First-principles data

We ran HSE on Cd3Hg2Zn3S8 in P3m1 (-1.5% uniaxial strain along [0001]) and found that its theoretical electronic band gap is 1.7 eV.
When CaZnBiSb in I4/mmm (ε_biax = +0.5% in the (100) plane) is calculated with GGA-PBEsol, the average volume per atom is 26 Å³ per atom.